First-principles data

| compound | system | functional | remark | result |
|---|---|---|---|---|
| low-density non-crystalline InGaZnO4 (mass density 5.53 g/cm³) | Ga atom (neighbours O at 1.83, 1.85 and 1.93 Å; H at 1.55 Å; nearest metal Ga at 2.73 Å; 1.55 Å from the defect) at an O vacancy holding one H (charge +1; as H on metal; the missing O was bonded to 3 In and 1 Ga; nearest metals Ga at 1.9 Å, In at 2.5 Å, In at 2.5 Å, In at 2.6 Å and Ga at 3.3 Å) | LAK on r2SCAN geometries | such values missed their lab check; a learned potential made the glass | quadrupole interaction constant C_Q of the ⁷¹Ga nucleus -27.8 MHz; EFG tensor asymmetry 0.56 |
| amorphous form of Ga2O3 | Ga atom (bonded to 5 O; 2.94 Å from the defect) at an O vacancy holding one H (charge -1; as H on metal; the missing O was bonded to 3 Ga; nearest metals Ga at 1.5 Å, Ga at 1.7 Å, Ga at 2.2 Å, Ga at 2.9 Å and Ga at 3.4 Å) | LAK on r2SCAN geometries | such values missed their lab check; a learned potential made the glass; metals trap two of the electrons, and in HSE06 such forms are almost never as stable as charge +1; includes a lasting rearrangement of the glass | quadrupole interaction constant C_Q of the ⁷¹Ga nucleus 15.8 MHz |